First-principles data

According to PBEsol+SOC, the (111) surface of Ti6Al2C [Fm-3m] (4.7 Å film) has a surface energy of 2.09 J/m^2.
At the LDA level, the (11-20) surface of cesium tin mercury bromide Cs2SnHgBr6 [No. 148] (12.0 Å slab) (remark: doubtful: it includes the strain energy of another functional's geometry) shows a surface energy of 0.16 J/m^2.
At the PBEsol level, the (100) surface of intermetallic TiTaW4 [No. 65] (4.5 Å slab) shows a surface energy of 3.19 J/m^2.
At the HSE12 level, the (100) surface of intermetallic Ti2Ni2CuAl5 [No. 127] (8.7 Å slab) (remark: doubtful: it includes the strain energy of another functional's geometry) shows a surface energy of 2.08 J/m^2.